First-principles data

When AlYF6 [Fm-3m, No. 225] is calculated with HSE, the computed smallest direct gap is 9.557 eV.